Simulation summary

Compound; Symmetry; System; Method; Remark; Result
SiC; R3m; neutral Li interstitial, under +2% of biaxial strain in the (111) plane, 54-atom cell; DFT-PBEsol; -; maximum host-atom displacement 0.087 Å
Co2Cu; P-3m1; (10-10) surface, 6.4 Å film; DFT-PBEsol; -; "electronic DOS in a window of about ±0.2 eV centered on the Fermi energy 1.071 states/eV per atom; spin polarisation near the Fermi level -67.89 %; maximum local spin moment 1.808 μB"
ScMnO3; P63cm; Zr substituting for Sc (site 1 of 2), 1 in 6; DFT (LDA); doubtful: it includes the strain energy of another functional's geometry; substitution energy E_sub 0.43 eV
SnSiGe2; P-4m2, tetragonal; Si-site Ga (Ga(Si)), 25% Ga doping; DFT-PBE; -; electronic DOS in a window of about ±0.4 eV centered on the Fermi energy 0.192 states/eV per atom
SnSi3C2Ge2; P3m1; Sb substituting for Sn, 1 in 4; DFT-PBEsol; -; electronic DOS in a window of about ±0.4 eV centered on the Fermi energy 0.188 states/eV per atom
Ge4Si(100) surface; C2/m, monoclinic; 5.7 Å layer with hydrogen surface passivation; HSE06@PBE; -; valence band maximum below the vacuum level 5.41 eV
Ru2Cl3Br3; Amm2, orthorhombic; Ru-site Pb (Pb(Ru)), 1/8 substitution; DFT-PBE; doubtful; electronic DOS in a window of about ±0.4 eV centered on the Fermi energy 0.720 states/eV per atom
HfTiO4; Pc; neutral Ti vacancy, 24-atom cell; DFT-r2SCAN; -; "net spin magnetic moment per cell 4 μB; maximum local spin moment 0.735 μB"